{"formula": "O6SnZr2", "sg": "P42/mnm", "xc": "HSE06", "computed E_g [eV]": 4.34}
{"formula": "SrLaAlTiO6", "sg": "P4mm", "case": "ion: H, by: interstitial, directions: 1", "xc": "r2SCAN (on a learned potential's structures, which DFT didn't relax again where its forces were small, with any size correction from that potential's own relaxations)", "hydrogen interstitial migration energy along the most favorable pathway [eV]": 0.23}
{"formula": "Sr3Rh2", "sg": "R-3", "xc": "r2SCAN", "largest atom-resolved magnetic moment [μB]": 0.14, "J_s [T]": 0.03, "absolute value of the spin polarization at E_F [%]": 24, "energy of the lowest non-ferromagnetic order relative to the ferromagnetic state [meV per magnetic atom]": 7}
{"formula": "tetragonal IrTi", "xc": "r2SCAN", "formation energy from the elements [eV/atom]": -0.94}
{"formula": "Ge34Sb5", "sg": "P-1", "xc": "r2SCAN+rVV10", "volume per atom [Å^3/atom]": 24.1}
{"formula": "F2ORu", "sg": "Cc", "xc": "r2SCAN", "magnetic moment per atom [μB/atom]": 0.00}
{"formula": "TaNbS6", "sg": "P-1", "xc": "r2SCAN+rVV10", "bulk elastic modulus [GPa]": 48}
{"formula": "As2Mg4Se (210)", "sg": "Fd-3m", "xc": "r2SCAN", "surface energy [J/m^2]": 0.75}
{"formula": "Be4Co2Ni3Si2 (100)", "sg": "Immm", "xc": "r2SCAN", "WF [eV]": 4.86}
{"formula": "GaGe3MoSc", "sg": "C2", "xc": "r2SCAN", "crystallographic density D_x [g/cm³]": 7.26, "formation energy ΔE_cp relative to the most competing phases [meV/atom]": 137, "E_coh per atom [eV/atom]": 4.29, "density of states at the Fermi level [per eV per atom]": 0.39}
{"formula": "Pd15Se2", "sg": "P4mm", "xc": "r2SCAN", "modulus of elasticity in shear [GPa]": 38, "Young's modulus [GPa]": 105}
{"formula": "Ta8Os3Ir5Be3Al3Sn5", "sg": "R3m", "xc": "r2SCAN", "crystallographic density D_x [g/cm³]": 13.11, "formation energy ΔE_cp relative to the most competing phases [meV/atom]": 164, "E_coh per atom [eV/atom]": 6.44}
{"formula": "Ca3WO6 (tricalcium tungstate)", "sg": "R3", "xc": "r2SCAN", "crystallographic density D_x [g/cm³]": 4.99, "formation energy ΔE_cp relative to the most competing phases [meV/atom]": 30, "E_coh per atom [eV/atom]": 6.16}
{"formula": "MgHgZn2Te4", "sg": "I-42m", "xc": "r2SCAN+rVV10", "modulus of elasticity in shear [GPa]": 18, "Young's modulus [GPa]": 47}
{"formula": "CuRh5 (102)", "sg": "P4/mmm", "xc": "r2SCAN", "surface energy [J/m^2]": 2.31}
{"formula": "Ba3Cl2O5Sc2", "sg": "I4/mmm", "xc": "r2SCAN", "modulus of elasticity in shear [GPa]": 41, "Young's modulus [GPa]": 104}
{"formula": "BaHgSe2", "sg": "I4/mcm", "case": "(112) surface", "xc": "r2SCAN+rVV10", "surface energy [J/m^2]": 0.39}
{"formula": "C5HfScW3", "sg": "Pmm2", "xc": "r2SCAN", "modulus of elasticity in shear [GPa]": 205, "Young's modulus [GPa]": 505}
{"formula": "O3PoSr", "sg": "Pna21", "xc": "r2SCAN", "volume per atom [Å^3/atom]": 16.6}
{"formula": "Hf23N16O24Ti", "sg": "Pmm2", "xc": "r2SCANh", "volume per atom [Å^3/atom]": 13.8}
{"formula": "GaIr4Sc5 (100)", "sg": "Pmma", "xc": "r2SCAN", "surface energy [J/m^2]": 1.76}
{"formula": "Ba2LuNbO6", "sg": "Fm-3m", "case": "neutral O vacancy", "xc": "r2SCAN", "net magnetic moment of the vacancy supercell relative to the pristine supercell [μB]": 0.00}
{"formula": "Co5Eu", "sg": "Cmcm", "xc": "r2SCAN", "formation energy from the elements [eV/atom]": 0.06}
{"formula": "RbTb2AsTe2", "sg": "P-3m1", "xc": "r2SCAN+rVV10", "formation energy from the elements [eV/atom]": -1.68}